DFT results

r2SCAN+rVV10 gives UPoO (space group P4/nmm) a net magnetic moment of 0.67 μB per atom.
r2SCAN+rVV10 gives orthorhombic Ca6P3F (space group Cmc2_1) a net magnetic moment of 0.19 μB per atom.